crystal  space group  system  method  remark  result
cerium neodymium oxide (Ce₂Nd₂O₇)  Fd3̄m  -  DFT (r2SCAN)  -  mass density 6.65 g/cc; E_hull (compound itself excluded from the hull) 55 meV per atom
gadolinium ruthenium tin antimonide (GdRu₄Sn₄Sb₂)  I4̄2m  (211) facet  DFT (r2SCAN)  -  E_surf 1.41 J/m^2
NaSiP  P6₃mc  -  hybrid DFT (HSE06)  -  theoretical direct band gap 2.09 eV
lanthanum copper sulfide (LaCuS₂)  P2₁/c  -  DFT (r2SCAN)  -  bulk modulus B 71 GPa
(112̄2)-oriented MgAs₂O₆ surface  P3̄1m  -  DFT (r2SCAN)  -  E_surf 1.14 J/m^2
In₈Mo(PF₆)₇F₆  P1̄  -  DFT (r2SCAN)  the magnetic order is undecided  site magnetic moment (max.) 0.51 Bohr magnetons; μ_0M 0.01 T; min(E_non-FM) − E_FM 0.0 meV per magnetic atom
Ti6ZnSb  Pm-3  (111) surface  DFT (PBEsol)  -  E_surf 1.91 J/m^2
Hf-Zr-Pd-Ag compound Hf₂Zr₆Pd₃Ag  P4/mmm  -  DFT (r2SCAN)  -  enthalpy of formation -0.40 eV per atom
zirconium monoboride  Cmcm  -  DFT (r2SCAN)  -  mean atomic volume 13.5 A^3/atom
Ag2HgSnSe3S  Cm  (010) surface  DFT (r2SCAN)  -  adsorption energy of the undissociated H₂ molecule with the r²SCAN meta-GGA -0.06 eV
ScRuSi  P-62m  (10-11) surface  DFT (r2SCAN)  -  E_surf 2.24 J/m^2
lithium thiocyanate  Pnma  -  DFT (r2SCAN)  -  bulk modulus B 23 GPa